{"compound": "Al7C3N3", "space_group": "P6_3mc, hexagonal", "system": "S_i center", "method": "DFT (r2SCAN)", "remark": "with one N atom pushed out of its site, with the framework broken", "S–host binding energy for a single guest atom [eV]": -2.82}
{"compound": "Sc5SiTe4", "space_group": "R-3m, rhombohedral", "method": "r2SCAN+rVV10", "weighted surface energy of the Wulff shape [J m-2]": 0.97, "area fraction of the dominant facet family in the Wulff shape [%]": 42, "flatness of the Wulff construction": 1, "elongation of the equilibrium morphology": 1.11, "Wulff shape sphericity Ψ": 0.94, "formation energy of a 5 nm nanoparticle [eV/atom]": -1.082}
{"compound": "NaInSi2O6 clinopyroxene", "method": "DD-RSH-CAM with spin-orbit coupling", "calculated E_gap [eV]": 7.90}
{"compound": "chalcopyrite LiInSe2", "space_group": "I-42d", "measured": "LiInSe2 (Pna21): band gap 2.86 eV", "method": "hybrid DFT (HSE06)", "calculated min. direct gap [eV]": 2.57}
{"compound": "ReGe2", "space_group": "C2/m, monoclinic", "system": "(2 0 -1) surface", "method": "RPBE", "energy of adsorption of CO (GGA-RPBE) [eV]": -1.26, "energy of adsorption of COOH (GGA-RPBE) [eV]": -0.47, "RPBE adsorption energy difference (CO minus COOH) [eV]": -0.80}
{"compound": "Hf4N3", "space_group": "R3m, rhombohedral", "method": "DFT (LDA)", "average volume per atom [Å^3/atom]": 12.7}
{"compound": "La3Pd4In7", "space_group": "C2/m, monoclinic", "system": "(2 0 -1) surface", "method": "r2SCAN+rVV10", "surface energy γ [J m-2]": 1.17}
{"compound": "MgCrO4", "space_group": "Cmcm", "system": "(010) surface, no spin", "method": "DFT (r2SCAN)", "surface energy γ [J m-2]": 0.70}
{"compound": "Ga31SbO48", "space_group": "P1, triclinic", "method": "r2SCANh", "net magnetization [Bohr magnetons per atom]": 0.00}
{"compound": "Ag16Cu8RhP7Se32", "space_group": "P1, triclinic", "system": "(1 0 -1) surface", "method": "DFT (r2SCAN)", "surface energy γ [J m-2]": 0.25}
{"compound": "diamond-cubic Ge", "system": "Sb_Ge center", "method": "a hydrogen-like model (on r2SCAN's band mass)", "remark": "a hydrogen-like estimate", "donor level below the CBM (HSE06) [eV]": 0.00, "deepest defect energy level above the VBM or below the CBM, whichever is closer (DFT-HSE06) [eV]": 0.00}
{"compound": "CdRe2O8", "space_group": "P-3m1", "method": "G0W0 from r2SCAN", "calculated E_g^G₀W₀ [eV]": 7.07}
{"compound": "wurtsalt ZnZrN2", "system": "carriers: electrons", "method": "HSE06 with spin-orbit coupling where it matters, at 300 K", "density of states effective mass for electrons m_de with the HSE06 hybrid functional [m0]": 6.60}
{"compound": "Sr3Au2", "space_group": "R-3, rhombohedral", "method": "DFT (r2SCAN)", "mass density [g cm⁻³]": 6.56, "formation energy ΔE_cp relative to the most competing phases [meV per atom]": -6, "atomisation energy per atom [eV/atom]": 3.14, "density of states at the Fermi energy [per eV per atom]": 0.54}
{"compound": "Sr3TeO6", "space_group": "P21/c", "method": "GLLB-SC", "band gap calculated with the GLLB-SC functional [eV]": 6.20}
{"compound": "CuGaSnSe4", "space_group": "I-4, tetragonal", "method": "hybrid DFT (HSE06)", "formation enthalpy [eV/atom]": -0.53}
{"compound": "Zn2SnSiAs4", "space_group": "I-4, tetragonal", "system": "element: Sn", "method": "r2SCAN+rVV10", "range of ¹¹⁹Sn Mössbauer isomer shifts across sites [mm/s]": 0.00, "peak separation of the ¹¹⁹Sn quadrupole doublet [mm/s]": 0.07}
{"compound": "FeNbO4", "space_group": "C2/m, monoclinic", "system": "start: r²SCAN", "method": "spin-polarised G0W0 from r2SCAN (with PBEsol+U's spin-orbit coupling added)", "spin–orbit-corrected G₀W₀(r²SCAN) bandgap [eV]": 3.05, "CBM spin splitting (G0W0+SOC, r²SCAN starting point) [eV]": 0.00, "onset of unoccupied d states measured from the conduction band bottom (G0W0+SOC, r2SCAN starting point) [eV]": 0.00}
{"compound": "Na2Sr6Ni", "space_group": "Fm-3m, cubic", "system": "(1 1 1) surface, treated as non-magnetic", "method": "DFT (r2SCAN)", "work function [eV]": 2.61}
{"compound": "In3AlO6", "space_group": "R-3, rhombohedral", "system": "gap: HSE06, wavelength: 589, thickness: 500", "method": "r2SCAN+rVV10", "calculated Kane energy parameter of the lowest vertical band-to-band transition [eV]": 0.00}
{"compound": "Sr2Ti2O5", "space_group": "P4/mmm, tetragonal", "system": "V_O⁰ center, under oxygen-rich conditions", "method": "DFT (r2SCAN)", "defect formation energy [eV]": 5.48}
{"compound": "Mg2CdZnS4", "space_group": "I-42m, tetragonal", "method": "DFT (r2SCAN)", "hydrogenic donor ionization energy E_D [meV]": 65.3, "a_B* of a hydrogen-like donor [Å]": 14.8, "total (electronic + ionic) dielectric constant ε_0 for screening of a point charge": 7.4}
{"compound": "SrFeIrO6", "space_group": "P312, trigonal", "method": "DFT (r2SCAN)", "maximum local magnetic moment [Bohr magnetons]": 2.16, "magnetization [T]": 0.00}
{"compound": "La4NiSn8", "space_group": "Pmm2, orthorhombic", "method": "r2SCAN+rVV10", "calculated E_gap [eV]": 0.00}